First-principles data

MACE-MPA-0 (machine-learned potential) predicts that tetragonal Sr2Li2CoO2S2 (I4/mmm) (uniaxially strained by -0.75% along [001]) (remark: doubtful: it relaxed to a cell whose proportions differ from the given one's by over 8%; without LO-TO splitting) has a highest optical phonon frequency at Γ of 491 cm⁻¹.
HSE06 gives trigonal GaSbTeO6 (P312) (remark: doubtful: two programs disagree under PBEsol) a theoretical E_g of 2.54 eV.
PBEsol predicts that monoclinic PbB2Se2S2 (C2) has a ΔH_f of -0.36 eV per atom.
PBEsol gives rhombohedral KSbTe2 (R-3m) a V/N of 34.7 Å^3/atom.
HSE06 predicts that B19 MoIr (Pmma) (uniaxially strained by -1% along [001]) (remark: without LO-TO splitting) has a highest optical phonon frequency at Γ of 233 cm⁻¹.
r²SCAN predicts that InGa4P4Sb (R3m) has a V/N of 22.9 Å^3/atom.
LDA predicts that CuInSnTe4 (I-4) has an elastic stiffness constant C44 of 23.64 GPa, a polycrystalline Poisson's ratio ν (Hill average) of 0.266, a polycrystalline longitudinal sound velocity of 3.003 km/s, a polycrystalline transverse sound velocity of 1.696 km/s and an elastic-constant Debye temperature T_D of 177.9 K.
PBEsol predicts that orthorhombic LaNiO3 (Imma) ([010]–[001] shear strain: +1.5%) has a density of states within about 0.2 eV of the Fermi energy of 0.367 states/eV per atom, an E_strain of 0.595 meV per atom and a τ_shear of 1.161 GPa.